monoclinic (P21/c) Hf0.5Zr0.5O2 with Al on 12.5% of the cation sites and compensating vacancies on 3.12% of the O sites, clamped to the polar phase's (111) plane at +2% biaxial strain, in its own lowest orientation, one quasi-random Hf14Zr14Al4O62 cell; r2SCAN+rVV10; mean Born effective charge on Al atoms: 3.38 e; mean Born effective charge on Hf atoms: 5.09 e; mean Born effective charge on Zr atoms: 5.15 e; mean Born effective charge on O atoms: -2.53 e
boron-doped wurtzite AlN (16.7% of cation sites), (0001) film at -3% biaxial strain, one quasi-random Al40B8N48 cell; r2SCAN+rVV10; mean Z* of Al normal to the c axis: 2.54 e; Z*33(Al), mean, with axis 3 along c: 2.68 e; mean Z* of B normal to the c axis: 2.29 e; Z*33(B), mean, with axis 3 along c: 2.45 e; mean Z* of N normal to the c axis: -2.50 e; Z*33(N), mean, with axis 3 along c: -2.64 e
boron-doped wurtzite Al0.75Sc0.25N (8.33% of cation sites), (0001) film at 0% biaxial strain, one quasi-random Al32Sc12B4N48 cell; r2SCAN+rVV10; mean Z* of Al normal to the c axis: 2.62 e; Z*33(Al), mean, with axis 3 along c: 2.76 e; mean Z* of B normal to the c axis: 2.18 e; Z*33(B), mean, with axis 3 along c: 2.66 e; mean Z* of Sc normal to the c axis: 3.05 e; Z*33(Sc), mean, with axis 3 along c: 3.25 e
Al0.67Sc0.33N (wurtzite), Zn content 2.08% and Hf content 2.08% of cation sites, stress-free, one quasi-random Al30Sc16HfZnN48 cell; r2SCAN+rVV10; mean Z* of Al normal to the c axis: 2.65 e; Z*33(Al), mean, with axis 3 along c: 2.77 e; mean Z* of Sc normal to the c axis: 3.00 e; Z*33(Sc), mean, with axis 3 along c: 3.27 e; mean Z* of Zn normal to the c axis: 1.78 e; Z*33(Zn), mean, with axis 3 along c: 1.86 e
Al0.75Sc0.25N (wurtzite), O content 6.25% of anion sites, compensating cation vacancies 2.08% of cation sites, stress-free, one quasi-random Al35Sc12N45O3 cell; r2SCAN+rVV10; mean Z* of Al normal to the c axis: 2.61 e; Z*33(Al), mean, with axis 3 along c: 2.71 e; mean Z* of Sc normal to the c axis: 3.01 e; Z*33(Sc), mean, with axis 3 along c: 3.26 e; mean Z* of N normal to the c axis: -2.69 e; Z*33(N), mean, with axis 3 along c: -2.79 e
AlN (wurtzite), Ca content 12.5% and Zr content 12.5% of cation sites, stress-free, one quasi-random Al36Ca6Zr6N48 cell; r2SCAN+rVV10; mean Z* of Al normal to the c axis: 2.61 e; Z*33(Al), mean, with axis 3 along c: 2.73 e; mean Z* of Zr normal to the c axis: 3.79 e; Z*33(Zr), mean, with axis 3 along c: 4.10 e; mean Z* of Ca normal to the c axis: 2.13 e; Z*33(Ca), mean, with axis 3 along c: 2.23 e
yttrium-doped wurtzite Al0.67Sc0.33N (8.33% of cation sites), (0001) film at +3% biaxial strain, one quasi-random Al28Sc16Y4N48 cell; r2SCAN+rVV10; mean Z* of Al normal to the c axis: 2.68 e; Z*33(Al), mean, with axis 3 along c: 2.86 e; mean Z* of Sc normal to the c axis: 2.98 e; Z*33(Sc), mean, with axis 3 along c: 3.40 e; mean Z* of Y normal to the c axis: 3.17 e; Z*33(Y), mean, with axis 3 along c: 3.50 e
wurtzite AlN with Zn on 25% of the cation sites and Si on 25% of the cation sites, stress-free, one quasi-random Al24Zn12Si12N48 cell; r2SCAN+rVV10; mean Z* of Al normal to the c axis: 2.63 e; Z*33(Al), mean, with axis 3 along c: 2.76 e; mean Z* of Zn normal to the c axis: 1.81 e; Z*33(Zn), mean, with axis 3 along c: 1.96 e; mean Z* of Si normal to the c axis: 3.14 e; Z*33(Si), mean, with axis 3 along c: 3.21 e
ZrO2:(Al,F) in the polar Pca2₁ phase, 3.12% cation-site Al and 1.56% anion-site F, stress-free, one quasi-random Zr31AlO63F cell; r2SCAN+rVV10; mean Born effective charge on Al atoms: 3.43 e; mean Born effective charge on Zr atoms: 5.35 e; mean Born effective charge on O atoms: -2.66 e; mean Born effective charge on F atoms: -1.48 e
neodymium-doped wurtzite AlN (16.7% of cation sites), stress-free, one quasi-random Al40Nd8N48 cell; r2SCAN+rVV10; mean Z* of Al normal to the c axis: 2.60 e; Z*33(Al), mean, with axis 3 along c: 2.72 e; mean Z* of Nd normal to the c axis: 3.47 e; Z*33(Nd), mean, with axis 3 along c: 3.63 e; mean Z* of N normal to the c axis: -2.75 e; Z*33(N), mean, with axis 3 along c: -2.87 e
wurtzite AlN with Mg on 16.7% of the cation sites and Ti on 16.7% of the cation sites, (0001) film at -1% biaxial strain, one quasi-random Al32Mg8Ti8N48 cell; r2SCAN+rVV10; mean Z* of Al normal to the c axis: 2.64 e; Z*33(Al), mean, with axis 3 along c: 2.77 e; mean Z* of Mg normal to the c axis: 1.87 e; Z*33(Mg), mean, with axis 3 along c: 2.05 e; mean Z* of Ti normal to the c axis: 3.44 e; Z*33(Ti), mean, with axis 3 along c: 3.67 e
tetragonal (P42/nmc) ZrO2 co-doped with Al on 12.5% and Si on 6.25% of the cation sites, with compensating vacancies on 3.12% of the O sites, stress-free, one quasi-random Zr26Al4Si2O62 cell; r2SCAN+rVV10; mean Born effective charge on Al atoms: 3.26 e; mean Born effective charge on Zr atoms: 5.28 e; mean Born effective charge on Si atoms: 3.68 e; mean Born effective charge on O atoms: -2.54 e
indium-doped wurtzite AlN (8.33% of cation sites), (0001) film at -3% biaxial strain, one quasi-random Al44In4N48 cell; r2SCAN+rVV10; mean Z* of Al normal to the c axis: 2.53 e; Z*33(Al), mean, with axis 3 along c: 2.67 e; mean Z* of In normal to the c axis: 2.58 e; Z*33(In), mean, with axis 3 along c: 2.75 e; mean Z* of N normal to the c axis: -2.54 e; Z*33(N), mean, with axis 3 along c: -2.68 e
wurtzite AlN with Mg on 12.5% of the cation sites and Zr on 12.5% of the cation sites, stress-free, one quasi-random Al36Mg6Zr6N48 cell; r2SCAN+rVV10; mean Z* of Al normal to the c axis: 2.59 e; Z*33(Al), mean, with axis 3 along c: 2.75 e; mean Z* of Zr normal to the c axis: 3.80 e; Z*33(Zr), mean, with axis 3 along c: 4.19 e; mean Z* of Mg normal to the c axis: 1.82 e; Z*33(Mg), mean, with axis 3 along c: 2.05 e
wurtzite AlN with Sc on 27.1% of the cation sites, (0001) film at 0% biaxial strain, one quasi-random Al35Sc13N48 cell; r2SCAN+rVV10; mean Z* of Al normal to the c axis: 2.61 e; Z*33(Al), mean, with axis 3 along c: 2.74 e; mean Z* of Sc normal to the c axis: 2.99 e; Z*33(Sc), mean, with axis 3 along c: 3.22 e; mean Z* of N normal to the c axis: -2.71 e; Z*33(N), mean, with axis 3 along c: -2.87 e
AlN (wurtzite), Ga content 16.7% and Lu content 16.7% of cation sites, stress-free, one quasi-random Al32Ga8Lu8N48 cell; r2SCAN+rVV10; mean Z* of Al normal to the c axis: 2.60 e; Z*33(Al), mean, with axis 3 along c: 2.72 e; mean Z* of Ga normal to the c axis: 2.61 e; Z*33(Ga), mean, with axis 3 along c: 2.76 e; mean Z* of Lu normal to the c axis: 2.84 e; Z*33(Lu), mean, with axis 3 along c: 3.10 e